Task: estimate the optB86b-vdW result for Cu1 Hf3 Rh2 (P4/mmm, tetragonal) (cell parameters taken from Hf3Co2Cu).
Answer: calculated bandgap 0.0 eV

Task: estimate the OFR2 result for Co1 O1 (P4_2/mmc, tetragonal).
Answer: calculated bandgap 0.0 eV

Q: What does HSE06 give for Sn1 Ti1 W2 (Ama2, orthorhombic)?
A: The calculated bandgap is 0.0 eV.

Q: What does PBEsol give for Ba2ZnCu (P4/mmm) (on the lattice of Ba2AuCu)?
A: The bulk resistivity at room temperature is 51 micro-ohm cm.